## Si(001) 2x1 (rest of the surface covered with H), reaction Br* + H* → HBr(g) (recombinative desorption) at facing atoms of two dimer rows (Si-Br and Ge-H), slab area 2.36 nm² per cell
r²SCAN+rVV10 results
remark: its k-points omit Γ, so the gap may be too wide
highest occupied level of the slab (before the step, relative to vacuum): -5.48 eV
lowest unoccupied level of the slab (before the step, relative to vacuum): -3.51 eV
highest occupied level of the slab (after the step, with any gaseous product gone, relative to vacuum): -5.13 eV
lowest unoccupied level of the slab (after the step, with any gaseous product gone, relative to vacuum): -4.11 eV

## fluorine-terminated (0001) surface of α-quartz SiO$_2$ (9.7 F atoms per nm²), etch step (*O)SiF3 + H(g) → *O• + SiHF3(g) (H• breaking the last Si-O back bond, from the Si side; once the site has reacted with 1 HF), supercell cross-section 1.44 nm²
r²SCAN+rVV10 results
remark: one edge is a state of the slab's back
highest occupied level of the slab (before the step, relative to vacuum): -9.24 eV
lowest unoccupied level of the slab (before the step, relative to vacuum): -2.67 eV
highest occupied level of the slab (after the step, with any gaseous product gone, relative to vacuum): -8.94 eV

## Si(110), with one H on each top Si atom, etch step (*Si)SiH3 → *SiH + SiH2(g) (SiH2 leaving; once the site has reacted with 2 H2), 1.25 nm² cell
r²SCAN+rVV10 results
remark: its k-points omit Γ, so the gap may be too wide; may include the relief of strain in an etched pit
highest occupied level of the slab (after the step, with any gaseous product gone, relative to vacuum): -5.35 eV
lowest unoccupied level of the slab (after the step, with any gaseous product gone, relative to vacuum): -3.23 eV

## amorphous Si2N2O with 1.7 NH2, 3.4 OH and 3.4 NH per nm², etch step (*NH)2(*O)SiF + HF(g) + HF(g) → (*NH)2SiF2 + *OH + HF(g) (HF breaking the Si-O back bond, with a second HF as the proton's relay), at the Si that starts bonded to F at 1.59, O at 1.64, N at 1.69 and N at 1.71 Å, whose 1.64 Å bond breaks, 1.18 nm² cell
r²SCAN+rVV10 results
remark: one patch of a glass that a learned potential made; one site of one small amorphous model; the surface is metastable, as it has a lower form
highest occupied level of the slab (before the step, relative to vacuum): -5.53 eV
lowest unoccupied level of the slab (before the step, relative to vacuum): -1.09 eV

## amorphous InGaZnO4 with 6.9 OH per nm², reaction OH* + MeOH → OMe* + H2O (surface group's replacement), 1.16 nm² cell
r²SCAN+rVV10 results
remark: one patch of a glass that a learned potential made
highest occupied level of the slab (after the step, with any gaseous product gone, relative to vacuum): -5.84 eV
lowest unoccupied level of the slab (after the step, with any gaseous product gone, relative to vacuum): -3.94 eV
change in the cell's outward dipole (after the step, with any gaseous product gone, from the surface before the step): 0.04 e Å

## β-Si$_3$N$_4$(0001) slab covered with 6.0 F/nm² and 6.0 NH/nm², etch step (*N)SiF3 + H2O(g) → *NH + SiF3(OH)(g) (H2O breaking the last Si-N back bond; once the site has reacted with 2 HF), supercell cross-section 1.50 nm²
r²SCAN+rVV10 results
remark: one edge is a state of the slab's back
highest occupied level of the slab (before the step, relative to vacuum): -6.38 eV
lowest unoccupied level of the slab (before the step, relative to vacuum): -1.76 eV
highest occupied level of the slab (after the step, with any gaseous product gone, relative to vacuum): -6.07 eV

## Ge(111), with one H on each top Ge atom, etch step (*Ge)2GeH2 → the surface without it + GeH2(g) (GeH2 leaving; once the site has reacted with 1 H2), 1.25 nm² cell
r²SCAN+rVV10 results
remark: includes the relief of any strain from the step before; its k-points omit Γ, so the gap may be too wide
highest occupied level of the slab (after the step, with any gaseous product gone, relative to vacuum): -4.77 eV
lowest unoccupied level of the slab (after the step, with any gaseous product gone, relative to vacuum): -4.37 eV

## hydroxylated (010) surface of β-Ga$_2$O$_3$, with terminal and bridging OH at 5.8 and 5.8 nm⁻² respectively, etch step *Ga + *OH + HBr(g) → *Ga-Br + H2O(g) (HBr turning OH into H2O), supercell cross-section 1.37 nm²
r²SCAN+rVV10 results
highest occupied level of the slab (before the step, relative to vacuum): -6.92 eV
lowest unoccupied level of the slab (before the step, relative to vacuum): -3.52 eV
highest occupied level of the slab (after the step, with any gaseous product gone, relative to vacuum): -6.76 eV
lowest unoccupied level of the slab (after the step, with any gaseous product gone, relative to vacuum): -3.97 eV

## bare rutile SnO2(110), etch step *SnCl2 + HCl(g) → *SnCl2-Cl + H (on 1 O) (HCl splitting its H-Cl bond; once the site has reacted with 2 HCl), 1.29 nm² cell
r²SCAN+rVV10 results
remark: sensitive to the slab's thickness
highest occupied level of the slab (before the step, relative to vacuum): -7.48 eV
lowest unoccupied level of the slab (before the step, relative to vacuum): -6.32 eV

## chlorinated α-Al$_2$O$_3$ (0001) surface with 5.1 terminal Cl and 5.1 bridging OH per nm², reaction O-H* + TiCl4 → O-TiCl3* + HCl (first ligand exchange), slab area 1.37 nm² per cell
r²SCAN+rVV10 results
highest occupied level of the slab (before the step, relative to vacuum): -8.76 eV
lowest unoccupied level of the slab (before the step, relative to vacuum): -2.81 eV
highest occupied level of the slab (after the step, with any gaseous product gone, relative to vacuum): -8.07 eV
lowest unoccupied level of the slab (after the step, with any gaseous product gone, relative to vacuum): -5.77 eV

## otherwise adsorbate-free GaP(110), reaction SiH3* → SiH2* + H* (decomposition of an adsorbed fragment; the group's H moves to a surface Ga atom that is two bonds from its site, and its Si atom bonds to a surface P atom that is three or more bonds from its site) at two bonded surface atoms (Ga-SiH3 and P-H), slab area 1.25 nm² per cell
r²SCAN+rVV10 results
remark: its k-points omit Γ, so the gap may be too wide
highest occupied level of the slab (before the step, relative to vacuum): -5.78 eV
lowest unoccupied level of the slab (before the step, relative to vacuum): -3.87 eV

## ($\bar{1}$11) surface of monoclinic ZrO$_2$, hydroxylated with 4.5 bridging OH per nm², reaction O-H* + Sn(NMe2)4 → O-Sn(NMe2)3* + HNMe2 (first ligand exchange), slab area 1.33 nm² per cell
r²SCAN+rVV10 results
highest occupied level of the slab (after the step, with any gaseous product gone, relative to vacuum): -5.18 eV
lowest unoccupied level of the slab (after the step, with any gaseous product gone, relative to vacuum): -1.85 eV
change in the cell's outward dipole (after the step, with any gaseous product gone, from the surface before the step): 0.45 e Å

## pristine AlN(10$\bar{1}$0), reaction SiH2Cl2(g) → SiH2Cl* + Cl* (dissociative adsorption; SiH2Cl goes to the N atom and Cl to the Al atom) at two bonded surface atoms (bare Al and bare N), slab area 1.23 nm² per cell
r²SCAN+rVV10 results
remark: its k-points omit Γ, so the gap may be too wide
highest occupied level of the slab (before the step, relative to vacuum): -5.84 eV
lowest unoccupied level of the slab (before the step, relative to vacuum): -2.42 eV

## aminated monoclinic HfO2(001), with 3.8 bridging NH2 and 3.8 bridging OH per nm², reaction N-H* + SiH3(NiPr2) → N-SiH3* + HNiPr2 (first ligand exchange), slab area 1.06 nm² per cell
r²SCAN+rVV10 results
highest occupied level of the slab (before the step, relative to vacuum): -6.02 eV
lowest unoccupied level of the slab (before the step, relative to vacuum): -1.79 eV
change in the cell's outward dipole (at the transition state, from the surface before the step): 0.03 e Å

## clean bixbyite In$_2$O$_3$(111) surface, etch step CF3I(g) → CF3 (on 1 O) + I (on 3 In) (CF3I breaking its C-I bond), supercell cross-section 1.78 nm²
r²SCAN+rVV10 results
highest occupied level of the slab (before the step, relative to vacuum): -6.52 eV
lowest unoccupied level of the slab (before the step, relative to vacuum): -5.13 eV
change in the cell's outward dipole (at the transition state, from the surface before the step): 0.22 e Å